{"compound": "aqueous [WCl2(OH)4]²⁻ ion", "system": "S = 1 state in an octahedral environment", "method": "ωB97M-V/SMD//B3LYP-D4 with no outer waters", "smallest WBI between W and a bonded Cl atom": 0.51, "max Wiberg BO for W–Cl bonds": 0.52, "Wiberg bond order of the W–hydroxide bond": 0.64}